Relaxed structures from a DFT study of the ligand transfer F* + TiBr4 → Br* + TiFBr3, which hands Br to a top Li atom (originally bonded to 5 F) on LiF(100)

They can include metastable forms and reference structures, such as a clean host or a free molecule. Learned potentials proposed many of the starting structures, and made any amorphous part.

A slab (Br4F75Li75Ti), relaxed in r2SCAN+rVV10 with the first 60 atoms held:
155
Lattice="11.5842 0 0 -5.4514 10.2214 0 0 0 27.5" pbc="T T F"
F 0 0 6
F 2.726 0.682 6
F 5.452 1.363 6
F 8.177 2.044 6
F -0.681 2.726 6
F 2.045 3.407 6
F 4.77 4.088 6
F 7.496 4.77 6
F -1.363 5.451 6
F 1.363 6.133 6
F 4.089 6.814 6
F 6.814 7.496 6
F -2.044 8.177 6
F 0.682 8.859 6
F 3.407 9.54 6
Li 7.155 0.34 6.057
Li 9.881 1.022 6.057
Li 1.022 1.703 6.057
Li 3.748 2.385 6.057
Li 6.473 3.066 6.057
Li 9.199 3.748 6.057
Li 0.341 4.429 6.057
Li 3.066 5.111 6.057
Li 5.792 5.792 6.057
Li -3.066 6.473 6.057
Li -0.341 7.155 6.058
Li 2.385 7.836 6.057
Li 5.111 8.518 6.057
Li -3.748 9.199 6.057
Li -1.022 9.881 6.057
Li 0 0 7.998
F 7.155 0.341 8.009
Li 2.725 0.681 7.998
F 9.881 1.022 8.008
Li 5.451 1.363 7.999
F 1.023 1.704 8.008
Li 8.177 2.044 7.998
F 3.748 2.385 8.009
Li -0.682 2.725 7.998
F 6.474 3.067 8.008
Li 2.044 3.407 7.998
F 9.2 3.748 8.008
Li 4.77 4.088 7.998
F 0.341 4.429 8.008
Li 7.495 4.77 7.998
F 3.067 5.111 8.009
Li -1.363 5.451 7.998
F 5.793 5.792 8.008
Li 1.363 6.133 7.998
F -3.066 6.474 8.008
Li 4.088 6.814 7.998
F -0.34 7.155 8.008
Li 6.814 7.495 7.998
F 2.385 7.837 8.009
Li -2.045 8.177 7.998
F 5.111 8.518 8.008
Li 0.681 8.858 7.998
F -3.747 9.199 8.008
Li 3.407 9.54 7.998
F -1.022 9.881 8.008
F 0 0 9.993
Li 7.155 0.341 9.993
F 2.726 0.682 9.993
Li 9.881 1.022 9.993
F 5.452 1.364 9.994
Li 1.023 1.703 9.992
F 8.177 2.045 9.994
Li 3.749 2.386 9.994
F -0.681 2.725 9.993
Li 6.473 3.067 9.994
F 2.045 3.407 9.994
Li 9.199 3.747 9.992
F 4.77 4.089 9.995
Li 0.341 4.429 9.992
F 7.495 4.77 9.993
Li 3.067 5.111 9.995
F -1.363 5.451 9.992
Li 5.792 5.792 9.994
F 1.363 6.133 9.994
Li -3.066 6.473 9.992
F 4.089 6.814 9.994
Li -0.341 7.155 9.992
F 6.814 7.495 9.993
Li 2.385 7.836 9.993
F -2.045 8.177 9.992
Li 5.111 8.518 9.993
F 0.681 8.859 9.992
Li -3.748 9.2 9.993
F 3.408 9.54 9.993
Li -1.022 9.881 9.992
Li 0.001 0.001 11.99
F 7.157 0.34 11.976
Li 2.726 0.682 11.988
F 9.881 1.022 11.978
Li 5.452 1.363 11.989
F 1.022 1.702 11.978
Li 8.177 2.044 11.989
F 3.749 2.387 11.981
Li -0.681 2.724 11.988
F 6.472 3.068 11.982
Li 2.044 3.407 11.989
F 9.2 3.746 11.977
Li 4.77 4.09 11.992
F 0.339 4.428 11.976
Li 7.496 4.769 11.99
F 3.068 5.111 11.982
Li -1.363 5.45 11.985
F 5.792 5.791 11.982
Li 1.363 6.133 11.988
F -3.065 6.473 11.975
Li 4.088 6.815 11.991
F -0.342 7.155 11.976
Li 6.815 7.497 11.988
F 2.385 7.838 11.977
Li -2.044 8.177 11.986
F 5.111 8.519 11.977
Li 0.681 8.858 11.988
F -3.746 9.201 11.977
Li 3.408 9.54 11.987
F -1.023 9.879 11.976
Li 7.158 0.338 13.924
Li 9.881 1.022 13.932
Li 1.021 1.705 13.932
Li 3.744 2.383 13.933
Li 6.479 3.066 13.937
Li 9.2 3.746 13.931
Li 0.338 4.427 13.924
Li 3.063 5.115 13.936
Li 5.795 5.797 13.935
Li -3.063 6.472 13.923
Li -0.341 7.153 13.929
Li 2.386 7.838 13.931
Li 5.11 8.519 13.93
Li -3.746 9.201 13.927
Li -1.022 9.878 13.926
F 0 0 13.991
F 2.728 0.681 13.993
F 5.453 1.356 13.971
F 8.177 2.043 13.992
F -0.683 2.725 13.991
F 2.04 3.403 13.98
F 4.769 4.094 14.01
F 7.499 4.768 13.982
F -1.364 5.45 13.987
F 1.356 6.135 13.98
F 4.087 6.819 13.986
F 6.821 7.503 13.977
F -2.044 8.176 13.99
F 0.682 8.858 13.99
F 3.407 9.541 13.99
Br 6.192 6.156 16.947
Br 2.558 5.053 16.952
Br 5.341 2.438 17.071
Ti 4.691 4.567 17.733
Br 4.665 4.653 20.05

A slab (BrF74Li75), relaxed in r2SCAN+rVV10 with the first 60 atoms held:
150
Lattice="11.5842 0 0 -5.4514 10.2214 0 0 0 27.5" pbc="T T F"
F 0 0 6
F 2.726 0.682 6
F 5.452 1.363 6
F 8.177 2.044 6
F -0.681 2.726 6
F 2.045 3.407 6
F 4.77 4.088 6
F 7.496 4.77 6
F -1.363 5.451 6
F 1.363 6.133 6
F 4.089 6.814 6
F 6.814 7.496 6
F -2.044 8.177 6
F 0.682 8.859 6
F 3.407 9.54 6
Li 7.155 0.34 6.057
Li 9.881 1.022 6.057
Li 1.022 1.703 6.057
Li 3.748 2.385 6.057
Li 6.473 3.066 6.057
Li 9.199 3.748 6.058
Li 0.341 4.429 6.057
Li 3.066 5.111 6.057
Li 5.792 5.792 6.057
Li -3.066 6.473 6.057
Li -0.341 7.155 6.058
Li 2.385 7.836 6.057
Li 5.111 8.518 6.057
Li -3.748 9.199 6.057
Li -1.022 9.881 6.058
Li 0 0 7.998
F 7.155 0.341 8.009
Li 2.725 0.681 7.998
F 9.881 1.022 8.008
Li 5.451 1.363 7.999
F 1.023 1.704 8.008
Li 8.177 2.044 7.998
F 3.748 2.385 8.009
Li -0.682 2.725 7.998
F 6.474 3.067 8.008
Li 2.044 3.407 7.998
F 9.2 3.748 8.008
Li 4.77 4.088 7.998
F 0.341 4.429 8.008
Li 7.495 4.77 7.998
F 3.067 5.111 8.009
Li -1.363 5.451 7.998
F 5.793 5.792 8.008
Li 1.363 6.133 7.998
F -3.066 6.474 8.008
Li 4.088 6.814 7.998
F -0.34 7.155 8.008
Li 6.814 7.495 7.998
F 2.385 7.837 8.009
Li -2.045 8.177 7.998
F 5.111 8.518 8.008
Li 0.681 8.858 7.998
F -3.747 9.199 8.008
Li 3.407 9.54 7.998
F -1.022 9.881 8.008
Li 7.156 0.343 9.996
F 2.72 0.683 9.984
Li 9.88 1.025 9.997
F 5.448 1.361 9.988
Li 1.02 1.704 9.995
F 8.175 2.043 9.986
Li 3.748 2.383 9.994
F -0.681 2.722 9.985
Li 6.47 3.066 9.996
F 2.045 3.416 9.999
Li 9.199 3.748 9.991
F 4.768 4.097 10
Li 0.339 4.431 9.996
F 7.488 4.776 9.995
Li 3.061 5.102 9.994
F -1.361 5.451 9.988
Li 5.8 5.789 9.992
F 1.374 6.136 10.002
Li -3.067 6.478 9.995
F 4.089 6.818 9.986
Li -0.339 7.154 9.994
F 6.805 7.494 10.001
Li 2.379 7.843 9.995
F -2.041 8.179 9.987
Li 5.119 8.527 9.994
F 0.695 8.853 9.997
Li -3.743 9.199 9.996
F 3.414 9.53 10.001
Li -1.022 9.881 9.99
F 6.129 10.215 9.995
Li 4.09 6.816 11.874
Li 0.004 0.003 11.993
F 7.151 0.339 11.966
Li 2.725 0.682 11.982
F 9.888 1.023 11.967
Li 5.451 1.361 11.982
F 1.022 1.702 11.973
Li 8.178 2.045 11.979
F 3.741 2.382 11.968
Li -0.68 2.726 11.986
F 6.48 3.07 11.964
Li 2.039 3.4 11.991
F 9.202 3.747 11.964
Li 4.767 4.092 12.016
F 0.342 4.422 11.968
Li 7.5 4.766 11.992
F 3.086 5.142 12.034
Li -1.364 5.449 11.978
F 5.762 5.812 12.035
Li 1.366 6.136 12.016
F -3.068 6.469 11.966
F -0.342 7.16 11.964
Li 6.812 7.497 12.019
F 2.415 7.821 12.037
Li -2.045 8.178 11.978
F 5.096 8.493 12.037
Li 0.678 8.862 11.989
F -3.747 9.206 11.967
Li 3.41 9.539 12.017
F -1.025 9.883 11.96
Li 7.158 0.366 13.925
Li 9.862 1.058 13.928
Li 1.025 1.703 13.939
Li 3.766 2.353 13.929
Li 6.473 3.039 13.923
Li 9.197 3.751 13.928
Li 0.307 4.431 13.929
Li -3.042 6.485 13.926
Li -0.36 7.145 13.925
Li -3.717 9.2 13.926
Li -1.021 9.879 13.924
F 0.021 0.037 13.99
F 2.738 0.673 13.978
F 5.458 1.35 13.969
F 8.173 2.057 13.97
F -0.694 2.737 13.98
F 2.025 3.373 13.989
F 4.782 4.028 13.954
F 7.523 4.75 13.986
Li 2.988 4.975 14.04
F -1.378 5.452 13.972
Li 5.926 5.715 14.041
F 1.306 6.118 13.952
F 6.875 7.516 13.955
Li 2.255 7.911 14.039
F -2.029 8.179 13.97
Li 5.19 8.654 14.042
F 0.653 8.876 13.985
F 3.394 9.599 13.955
Br 4.093 6.813 15.424

A slab (Br4F75Li75Ti), relaxed in r2SCAN+rVV10 with the first 60 atoms held:
155
Lattice="11.5842 0 0 -5.4514 10.2214 0 0 0 27.5" pbc="T T F"
F 0 0 6
F 2.726 0.682 6
F 5.452 1.363 6
F 8.177 2.044 6
F -0.681 2.726 6
F 2.045 3.407 6
F 4.77 4.088 6
F 7.496 4.77 6
F -1.363 5.451 6
F 1.363 6.133 6
F 4.089 6.814 6
F 6.814 7.496 6
F -2.044 8.177 6
F 0.682 8.859 6
F 3.407 9.54 6
Li 7.155 0.34 6.057
Li 9.881 1.022 6.057
Li 1.022 1.703 6.057
Li 3.748 2.385 6.057
Li 6.473 3.066 6.057
Li 9.199 3.748 6.058
Li 0.341 4.429 6.057
Li 3.066 5.111 6.057
Li 5.792 5.792 6.057
Li -3.066 6.473 6.057
Li -0.341 7.155 6.058
Li 2.385 7.836 6.057
Li 5.111 8.518 6.057
Li -3.748 9.199 6.057
Li -1.022 9.881 6.058
Li 0 0 7.998
F 7.155 0.341 8.009
Li 2.725 0.681 7.998
F 9.881 1.022 8.008
Li 5.451 1.363 7.999
F 1.023 1.704 8.008
Li 8.177 2.044 7.998
F 3.748 2.385 8.009
Li -0.682 2.725 7.998
F 6.474 3.067 8.008
Li 2.044 3.407 7.998
F 9.2 3.748 8.008
Li 4.77 4.088 7.998
F 0.341 4.429 8.008
Li 7.495 4.77 7.998
F 3.067 5.111 8.009
Li -1.363 5.451 7.998
F 5.793 5.792 8.008
Li 1.363 6.133 7.998
F -3.066 6.474 8.008
Li 4.088 6.814 7.998
F -0.34 7.155 8.008
Li 6.814 7.495 7.998
F 2.385 7.837 8.009
Li -2.045 8.177 7.998
F 5.111 8.518 8.008
Li 0.681 8.858 7.998
F -3.747 9.199 8.008
Li 3.407 9.54 7.998
F -1.022 9.881 8.008
Li 7.168 0.338 9.994
F 2.732 0.685 9.989
Li 9.88 1.025 10.001
F 5.452 1.365 9.971
Li 1.019 1.701 9.997
F 8.168 2.04 9.994
Li 3.74 2.392 9.991
F -0.68 2.723 9.984
Li 6.477 3.077 9.995
F 2.055 3.411 10.002
Li 9.201 3.744 9.995
F 4.769 4.091 10.008
Li 0.339 4.43 9.997
F 7.484 4.768 10.001
Li 3.062 5.102 10.001
F -1.363 5.451 9.983
Li 5.797 5.787 9.998
F 1.374 6.136 10
Li -3.067 6.477 9.996
F 4.089 6.813 9.985
Li -0.339 7.151 9.997
F 6.805 7.491 9.998
Li 2.377 7.84 9.998
F -2.039 8.186 9.989
Li 5.118 8.525 9.997
F 0.69 8.863 10.002
Li -3.748 9.199 9.997
F 3.404 9.533 10.008
Li -1.027 9.873 9.987
F 6.129 10.214 9.994
Li 5.453 1.373 11.852
Li 4.09 6.811 11.878
Li 0.004 0.001 11.991
F 7.115 0.364 12.011
Li 2.73 0.682 11.987
F 9.885 1.021 11.964
F 1.023 1.705 11.964
Li 8.171 2.043 12.007
F 3.773 2.362 12.002
Li -0.684 2.725 11.985
F 6.46 3.037 12.008
Li 2.038 3.401 11.994
F 9.198 3.744 11.96
Li 4.768 4.082 12.044
F 0.338 4.423 11.961
Li 7.501 4.771 11.989
F 3.082 5.134 12.03
Li -1.366 5.447 11.977
F 5.759 5.806 12.032
Li 1.364 6.134 12.015
F -3.06 6.477 11.953
F -0.346 7.162 11.957
Li 6.811 7.493 12.017
F 2.416 7.82 12.026
Li -2.044 8.179 11.981
F 5.099 8.488 12.024
Li 0.678 8.867 11.999
F -3.744 9.202 11.958
Li 3.413 9.535 12.02
F -1 9.918 11.996
F 2.746 0.658 13.918
Li 9.874 1.054 13.933
Li 1.011 1.698 13.939
Li 9.207 3.752 13.941
F 4.763 4.007 13.949
Li 0.304 4.43 13.929
F 7.546 4.796 13.933
F 1.305 6.119 13.944
Li -3.039 6.486 13.922
Li -0.361 7.131 13.92
F 6.869 7.519 13.944
F 0.64 8.871 13.933
Li -3.73 9.198 13.922
F 3.422 9.581 13.935
F 0.026 0.033 13.982
Li 7.232 0.312 14.026
F 8.178 2.044 13.958
Li 3.666 2.39 14.027
F -0.694 2.73 13.969
Li 6.546 3.158 14.038
F 2.001 3.379 13.972
Li 2.986 4.98 14.048
F -1.37 5.45 13.961
Li 2.244 7.893 14.048
F -2.034 8.168 13.971
Li 5.188 8.651 14.048
Li -1.061 9.812 13.995
Li 5.932 5.738 14.061
F 5.475 1.348 14.635
Br 4.084 6.808 15.412
F 6.568 3.202 15.992
Ti 5.737 1.786 16.691
Br 3.361 1.769 16.831
Br 1.508 9.975 16.82
Br 6.114 2.448 18.919

A slab (Br4F75Li75Ti), relaxed in r2SCAN+rVV10 with the first 60 atoms held:
155
Lattice="11.5842 0 0 -5.4514 10.2214 0 0 0 27.5" pbc="T T F"
F 0 0 6
F 2.726 0.682 6
F 5.452 1.363 6
F 8.177 2.044 6
F -0.681 2.726 6
F 2.045 3.407 6
F 4.77 4.088 6
F 7.496 4.77 6
F -1.363 5.451 6
F 1.363 6.133 6
F 4.089 6.814 6
F 6.814 7.496 6
F -2.044 8.177 6
F 0.682 8.859 6
F 3.407 9.54 6
Li 7.155 0.34 6.057
Li 9.881 1.022 6.057
Li 1.022 1.703 6.057
Li 3.748 2.385 6.057
Li 6.473 3.066 6.057
Li 9.199 3.748 6.058
Li 0.341 4.429 6.057
Li 3.066 5.111 6.057
Li 5.792 5.792 6.057
Li -3.066 6.473 6.057
Li -0.341 7.155 6.058
Li 2.385 7.836 6.057
Li 5.111 8.518 6.057
Li -3.748 9.199 6.057
Li -1.022 9.881 6.058
Li 0 0 7.998
F 7.155 0.341 8.009
Li 2.725 0.681 7.998
F 9.881 1.022 8.008
Li 5.451 1.363 7.999
F 1.023 1.704 8.008
Li 8.177 2.044 7.998
F 3.748 2.385 8.009
Li -0.682 2.725 7.998
F 6.474 3.067 8.008
Li 2.044 3.407 7.998
F 9.2 3.748 8.008
Li 4.77 4.088 7.998
F 0.341 4.429 8.008
Li 7.495 4.77 7.998
F 3.067 5.111 8.009
Li -1.363 5.451 7.998
F 5.793 5.792 8.008
Li 1.363 6.133 7.998
F -3.066 6.474 8.008
Li 4.088 6.814 7.998
F -0.34 7.155 8.008
Li 6.814 7.495 7.998
F 2.385 7.837 8.009
Li -2.045 8.177 7.998
F 5.111 8.518 8.008
Li 0.681 8.858 7.998
F -3.747 9.199 8.008
Li 3.407 9.54 7.998
F -1.022 9.881 8.008
Li 7.159 0.343 10
F 2.726 0.681 9.98
Li 9.876 1.021 10
F 5.456 1.371 9.989
Li 1.024 1.702 9.993
F 8.175 2.052 9.993
Li 3.748 2.384 9.995
F -0.686 2.728 9.991
Li 6.467 3.054 9.991
F 2.05 3.417 9.995
Li 9.212 3.74 9.99
F 4.776 4.102 10.004
Li 0.34 4.435 10
F 7.49 4.774 9.976
Li 3.059 5.101 9.997
F -1.37 5.449 9.994
Li 5.793 5.793 9.978
F 1.373 6.137 9.999
Li -3.059 6.485 9.992
F 4.097 6.81 9.99
Li -0.339 7.151 10
F 6.807 7.485 10.004
Li 2.376 7.843 9.996
F -2.05 8.169 9.99
Li 5.116 8.529 9.996
F 0.689 8.855 9.993
Li -3.747 9.201 9.996
F 3.409 9.53 9.999
Li -1.022 9.881 9.994
F 6.128 10.212 9.993
Li 7.504 4.764 11.859
Li 4.091 6.814 11.884
Li 0.003 0.004 11.992
F 7.147 0.345 11.963
Li 2.726 0.681 11.98
F 9.883 1.027 11.963
Li 5.45 1.362 11.985
F 1.031 1.698 11.953
Li 8.174 2.055 12.01
F 3.747 2.385 11.96
Li -0.674 2.722 11.982
F 6.498 3.103 12.004
Li 2.041 3.401 11.99
F 9.169 3.767 12.005
Li 4.774 4.09 12.019
F 0.34 4.425 11.963
F 3.089 5.145 12.024
Li -1.372 5.449 12.009
Li 1.362 6.134 12.016
F -3.087 6.436 12.004
F -0.348 7.16 11.962
Li 6.814 7.494 12.02
F 2.414 7.82 12.027
Li -2.044 8.181 11.982
F 5.091 8.485 12.024
Li 0.675 8.863 11.989
F -3.748 9.201 11.96
Li 3.407 9.541 12.016
F -1.025 9.883 11.95
F 5.804 5.786 12.064
Li 7.159 0.351 13.932
Li 9.869 1.046 13.94
Li 1.028 1.7 13.932
Li 3.746 2.357 13.93
F -0.648 2.707 13.92
F 4.783 4.047 13.914
Li 0.32 4.428 13.939
F 1.305 6.116 13.942
Li -0.352 7.148 13.933
F 6.856 7.505 13.912
F -2.022 8.207 13.949
Li -3.728 9.213 13.929
F 3.396 9.601 13.944
Li -1.025 9.882 13.928
F 0.023 0.025 13.978
F 2.73 0.678 13.963
F 5.438 1.331 13.95
F 8.153 2.061 13.961
Li 6.405 2.962 14.032
F 2.034 3.375 13.979
Li 9.31 3.682 14.041
Li 2.992 4.979 14.041
F -1.387 5.464 13.961
Li -3.005 6.585 14.024
Li 2.252 7.91 14.037
Li 5.183 8.652 14.042
F 0.657 8.873 13.975
Li 5.888 5.736 14.098
F 7.513 4.763 14.643
Br 4.071 6.824 15.415
F 9.353 3.646 15.999
Ti 7.961 4.505 16.711
Br 5.893 3.351 16.848
Br -3.52 6.872 16.829
Br 8.623 4.106 18.936
